Calculated properties

aqueous conversion of [Ce(HO2)(H2O)6]²⁺ (distorted square antiprismatic, doublet, ligand bound by 1 O and 1 OH, protonated at coordinated O) to [Ce(HO2)(H2O)5]²⁺ (capped trigonal prismatic, doublet, ligand bound by 1 O and 1 OH, protonated at coordinated O), balanced by liquid water; ligand, in any protonation state: peroxide by ωB97M-V/SMD//B3LYP-D4 with no outer waters (remark: not checked against measurements) -> Gibbs energy change under standard-state conditions at 25 °C 9.1 kJ mol⁻¹
clean Si(001)-(2×1) with one Ge substituted at the closest like top-layer site that is not bonded to the reaction site, reaction AsH3(g) → AsH2* + H* (dissociative adsorption) at the two atoms of one dimer (bare Si and bare Si), 2.36 nm² cell by transition-state theory on rev-vdW-DF2//r2SCAN+rVV10 (remark: r2SCAN+rVV10 missed its lab check on barriers) -> log10(k/s⁻¹) from the adsorbed state at 800 °C 10.4, log10(k/s⁻¹) from the adsorbed state at 1000 °C 10.7
gas-phase reaction Ag(MeCp) → Ag + MeCp by CCSD(T)//PBE0-D3(BJ) (remark: not checked against measurements) -> bond dissociation enthalpy, ΔH_298 146.8 kJ mol⁻¹
bare NiAl(110), surface Al atom (bonded to 6 Ni and 4 Al, and to Mg of the adsorbate; 0.1 Å below the adsorbate-free surface's top heavy atom) beside intact adsorbed MgCp2, coverage 1.08 per nm² by r2SCAN+rVV10 (remark: partly dissociated, with a bond stretched by over 18%) -> smallest bond length d(Al–Ni) 2.44 Å, largest bond length d(Al–Ni) 2.51 Å, minimum bond distance r_min(Al–Al) 2.82 Å, longest Al–Al bond length 2.92 Å, surface–adsorbate Al–Mg bond length 2.93 Å
the gas-phase reaction PdCp(allyl) + NH3 → PdCp(NH2) + propene by CCSD(T)//PBE0-D3(BJ) (remark: not checked against measurements; the saddle lies below the separated products; the barrier from the reactants' complex may be much higher) -> enthalpy of activation, ΔH‡, at T = 298 K for a single step, with separated reactants as the zero of enthalpy 109.5 kJ mol⁻¹
clean (100) surface of TiN, MoCl5 adsorbed on a full inhibitor layer of hexanethiol (bound by HexSH → C6H13S* + ½ H2; 5.6 per nm²), less one molecule per cell,, 1.78 nm² cell, gas at 10 Pa by transition-state theory on rev-vdW-DF2//r2SCAN+rVV10 (remark: not checked against measurements; the adsorbed precursor is ionized, so this holds only at about one per cell; with estimated vibrations) -> log10 of the equilibrium site occupancy (fraction of sites) by the intact molecule at 400 °C, neglecting reactions -6.8
ditungsten nitride (W₂N) in I4₁/amd, tetragonal, random distribution of H on the N sublattice, 6.2 per 100 lattice sites, or 19% of the N sites by GGA-PBEsol -> closest H···H contact 2.78 Å, closest H···N contact 2.86 Å, closest H···W contact 1.97 Å, closest N···N contact 2.76 Å, closest N···W contact 2.06 Å, closest W···W contact 2.63 Å
aluminum nitride (AlN), Ge_{Al}–Va_{Al} center, in its lowest form at each charge by DD-r2SCAN (remark: not checked against measurements) -> transition level ε(−/2−) measured from the VBM 3.01 eV, pressure coefficient of ε(-1/-2) − E_V 11 meV/GPa, pressure coefficient of the (-1/-2) transition level relative to the conduction band, as depth below the CBM 33 meV/GPa
Sr-doped m-ZrO₂ (P21/c), 9.38 cat% Sr, with 4.69% compensating O vacancies, stress-free, one quasi-random Zr29Sr3O61 cell by r2SCAN+rVV10 (remark: not checked against measurements) -> shortest lattice parameter of the pseudocubic cell 5.194 Å, intermediate pseudocubic lattice parameter 5.224 Å, longest pseudocubic lattice constant 5.357 Å
the reaction Si(CH3)2(OC(CH3)(CHC(CH3)(O)))* → acac* + Si(CH3)2* on Co(0001), acac: acetylacetonate by optB88-vdW//rev-vdW-DF2 (remark: the same calculation in rev-vdW-DF2 missed its lab check) -> activation energy from the adsorbed reactant 0.81 eV
amorphous ternary oxide containing gallium and zinc in a mole ratio of 1 to 1, Ga atom (bonded to 4 O; 3.82 Å from the defect) at an O vacancy holding one H (charge -1; as H on metal; the missing O was bonded to 2 Ga and 2 Zn; nearest metals Zn at 1.9 Å, Ga at 2.1 Å, Ga at 2.1 Å, Zn at 2.2 Å and Zn at 3.2 Å) by LAK on r2SCAN geometries (remark: such values missed their lab check; a learned potential made the glass; metals trap two of the electrons, and in HSE06 such forms are almost never as stable as charge +1) -> ⁷¹Ga quadrupolar coupling constant C_Q 6.5 MHz
the gas-phase abstraction Al(CH3CH(CH3)O)(CH3)2 + OH → Al(CH3CH(CH3)O)(CH2)(CH3) + H2O by transition-state theory with Eckart tunneling on ωB97M-V//ωB97X-D3(BJ) (remark: in ωB97M-V at 300 °C it's limited by collisions, so only an upper bound; overstated, as the saddle lies below the reactants; the pair may be trapped as a complex) -> log10 k at 100 °C (high-pressure limit, k in cm³ molecule⁻¹ s⁻¹) -9.2, log10 k at 200 °C (high-pressure limit, k in cm³ molecule⁻¹ s⁻¹) -9.2, log10 k at 300 °C (high-pressure limit, k in cm³ molecule⁻¹ s⁻¹) -9.1, log10 k at 400 °C (high-pressure limit, k in cm³ molecule⁻¹ s⁻¹) -9.1
HF-mediated Si–N bond breaking with H₃O⁺ participation in the Si(NH₂)(OH)₂-NH₂ cluster model of SiN_x in aqueous media, 3 further explicit waters, etchant at 1 mol/L, its parts already together, associative path by LC-ωPBE-D3(BJ)/SMD//B3LYP-D4 (remark: this method missed its lab check) -> free energy of the pre-reaction complex with respect to the isolated reactants at 25 °C -23.4 kJ mol⁻¹, G(TS1) − G(separated reactants) for Si–O formation at 25 °C -10.6 kJ mol⁻¹, Gibbs free energy of the first intermediate (adduct) relative to the separated reactants at 25 °C -40.8 kJ mol⁻¹, Gibbs free energy of TS2 (2 H transfers) relative to the separated reactants at 25 °C -31.6 kJ mol⁻¹, free energy of intermediate 2 (an adduct) with respect to the isolated reactants at 25 °C -90.7 kJ mol⁻¹, ΔG(separated reactants → TS3, 25 °C) for Si–F formation coupled with 3 H transfers -45.3 kJ mol⁻¹
the gas-phase reaction Ga(iPr)3 → Ga(iPr)2 + iPr by ωB97M-V//PBE0-D3(BJ) (remark: not checked against measurements) -> bond dissociation enthalpy, ΔH_298 270.8 kJ mol⁻¹, reaction Gibbs free energy at 298 K and 1 bar 210 kJ mol⁻¹, reaction Gibbs free energy at 500 K and 1 bar 167 kJ mol⁻¹, reaction Gibbs free energy at 700 K and 1 bar 124 kJ mol⁻¹
intermediate in the aqueous cleavage of the Si-C bond of SiF3-CH3 (a cluster model of a low-k organosilicate) by two HF, 3 further explicit waters, etchant at 1 mol/L, its parts already together, associative path; at this point: adduct by B3LYP-D4/C-PCM -> Si-C bond distance (bond to the leaving group) 1.853 Å
C54-titanium disilicide, phosphorus–vacancy pair moving on the silicon sublattice, path: the lowest for long-range travel along one line by r²SCAN (remark: a rival form or path lies close; not checked against measurements) -> minimum eigenvalue of ΔP_ij = P_ij(saddle) − ⟨P_ij(ground state)⟩, averaged over orientations, P being the elastic dipole tensor (positive for expansion) -2.8 eV, ΔP_2 (ΔP_1 ≤ ΔP_2 ≤ ΔP_3), principal values of the saddle-point elastic dipole minus the orientation-averaged ground-state dipole, positive = expansive 2.6 eV, maximum eigenvalue of the elastic dipole difference P_saddle − ⟨P_gs⟩, with ⟨ ⟩ the average over orientations (positive = expansive) 6.3 eV